[r2SCAN] BaY2NiO5 (barium yttrium nickel oxide) [P4/mbm, tetragonal], spin-paired calculation: enthalpy of formation = -3.07 eV per atom
[r2SCAN+rVV10] ThIr3B2 (thorium iridium boride) [P6/mmm, hexagonal]: highest magnetic moment on any atom = 0.11 μB, μ_0M = 0.03 T, modulus of the electron spin polarization P(E_F) = 10 %, energy change from FM to the most stable non-FM ordering = 5.4 meV per magnetic atom
[r2SCAN] TiV2Ru5Ge2 [I4/mmm]: calculated band-gap energy = 0.00 eV
[r2SCAN] BaCuSb (barium copper antimonide) [P4/nmm, tetragonal], (0 0 1) facet: surface energy σ = 0.25 J m-2
[r2SCAN+rVV10] sodium tin bromide (NaSnBr3) [R-3, rhombohedral]: enthalpy of formation = -1.18 eV per atom
[r2SCAN] SrCuSb [P63/mmc], (10-10) surface: surface energy σ = 0.73 J m-2
[r2SCAN+rVV10] cristobalite-type boron arsenate: electron effective mass for density of states calculations = 0.63 m_0, effective electron mass m_n* in the direction of lowest mass = 0.60 m_0, effective electron mass m_n* in the direction of largest mass = 0.68 m_0, splitting between the lowest and next conduction bands at the conduction band minimum = 2.98 eV, hole DOS mass = 8.68 m_0, smallest principal effective mass of holes = 2.52 m_0
[an optimally tuned hybrid (PBE-based)] Li2Ca4O5 (lithium calcium oxide) [P-3m1, trigonal]: excess of the minimum direct energy gap over E_g as predicted by the optimally tuned hybrid = 0.43 eV, tuned fraction of short-range exact exchange = 29.7 %, spread of the Wannier function used for tuning = 1.15 Å²